r2SCAN gives Ba2PdO2F2 in I4/mmm a formation enthalpy of -2.77 eV/atom.
r2SCAN + SOC gives conduction electrons in Ba3Se2S in P-3m1 an absolute Seebeck coefficient S(T = 600 K) at doping level N = 1e+18 cm⁻³ of -590 μV/K, an absolute Seebeck coefficient S(T = 600 K) at doping level N = 1e+19 cm⁻³ of -392 μV/K, an absolute Seebeck coefficient S(T = 600 K) at doping level N = 1e+20 cm⁻³ of -203 μV/K and an absolute Seebeck coefficient S(T = 600 K) at doping level N = 1e+21 cm⁻³ of -63 μV/K.
r2SCAN gives zinc titanium nitride (ZnTiN2) in I-42d (remark: signs depend on the cell's orientation) a r63 (ionic) of -2.26 pm/V and a r41 (ionic) of -1.65 pm/V.
r2SCAN+U and HSE06 predicts that Mg6ZnVO8 in P4/mmm has a wavenumber ν̃ of the most intense IR line of 374 cm⁻¹, an integrated intensity of the strongest infrared absorption band of 5055 km/mol, a summed IR intensity ΣI_IR of 9607 km/mol and a highest polar LO phonon frequency of 708 cm⁻¹.
r2SCAN gives K2Pb2Ge2O7 in P-3 a formation enthalpy of -1.76 eV/atom.
r2SCAN+rVV10 predicts that SrCaMgP2 in Cmc2_1 has a formation enthalpy of -1.27 eV/atom.
r2SCAN+rVV10 predicts that ordered MgTe0.5S0.5 in R3m (T/K = 300) has a κph of 11 W/(m·K), an isotopically pure κph of 12 W/(m·K), a lattice contribution to the thermal conductivity with 100 nm grains of 6.7 W/(m·K), a thermal diffusivity α (lattice only) of 8.4 mm²/s, a constant-volume volumetric heat capacity ρc_v of 1.37 MJ/(m³ K) and a Cv-weighted anharmonic phonon linewidth as % of frequency of 0.91.
r2SCAN gives BaMo2O4(PO4)2 in P2_1/c an average phonon frequency of the Ba atoms of 85 cm⁻¹, an average phonon frequency of the Mo atoms of 273 cm⁻¹, an average phonon frequency of the P atoms of 637 cm⁻¹ and an average phonon frequency of the O atoms of 496 cm⁻¹.